Simulation summary

crystal & symmetry & case & functional & remark & net moment change per monovacancy (ΔM$_{vac}$) [μB] \\
\hline
cubic HfO$_2$ & Fm$\bar{3}$m & neutral missing O atom & r²SCAN & - & 0.00 \\
IrRbS$_2$ & R$\bar{3}$m & neutral missing Ir atom & r²SCAN & - & 1 \\
Cr$_3$Rh$_5$ & Amm2 & neutral missing Cr atom & r²SCAN & - & 3.19 \\
BaGa$_2$Se$_4$ & Cccm & neutral missing Ga atom & r²SCAN & - & 1 \\
BiInS$_2$ & R$\bar{3}$m & neutral missing Bi atom & r²SCAN & - & 0.00 \\
Li3AgSn & R3m & neutral Sn vacancy & r²SCAN+rVV10 & - & 0.00 \\
Al$_3$N$_4$Ti & Pm$\bar{3}$m & neutral missing N atom & r²SCAN & - & 0.00 \\
AlTm & Cmcm & neutral missing Al atom & r²SCAN+rVV10 & 4f moments left out & -0.18 \\
As$_4$Se$_8$Si & F$\bar{4}$3m & neutral missing Se atom & r²SCAN+rVV10 & - & 0.00 \\
λ-BLaO$_3$ & - & neutral missing La atom & r²SCAN & - & 1 \\
In$_3$S$_5$Tl & C2/m & neutral missing S atom & r²SCAN+rVV10 & - & 0.00 \\
C$_4$Nb$_4$Sc & I4/m & neutral missing C atom & r²SCAN & - & 0.00 \\